| crystal | system | functional | remark | ΔBE(O 1s) relative to the O mean in the defect-free film [eV] |
|---|---|---|---|---|
| amorphous indium gallium zinc oxide with an atomic ratio of In:Ga:Zn = 3:2:1 | O atom (neighbours Ga at 1.93 Å (which has 4 O), Zn at 1.97 Å (4 O), Ga at 2.00 Å (4 O), In at 2.21 Å (5 O); 2.47 Å from the defect) at an O vacancy (charge +2; the missing O was bonded to 2 In, 1 Ga and 1 Zn; nearest metals Ga at 2.0 Å, In at 2.1 Å, Zn at 2.2 Å, In at 2.2 Å and In at 3.4 Å) | r2SCAN ΔSCF | not checked against measurements; a learned potential made the glass; without the cell's charged background, about 0.2 eV higher per unit of positive charge | 1.28 |